Simulation summary

| Compound | Symmetry | Method | Remark | Magnetic moment [μB/atom] |
|---|---|---|---|---|
| MnSnS2 | P-3m1 | r²SCAN+rVV10 | - | 0.00 |
| CaFeIn | I4/mmm | r2SCAN | the magnetic order is undecided | 0.88 |
| FrRb₂As | Cmcm | r2SCAN | - | 0.00 |
| Ti₆V₆N₁₁ | C2/m | r2SCAN | the magnetic order is undecided | 0.08 |
| CoGeNS₂ | P2₁ | r²SCAN+rVV10 | - | 0.00 |
| Li₈AsCl₅ | P6̄m2 | r²SCAN+rVV10 | - | 0.00 |
| VCrCo₂Si₂ | P6̄2m | r2SCAN | - | 0.00 |
| BiNb₂O₇ | Pc | r²SCAN+rVV10 | - | 0.00 |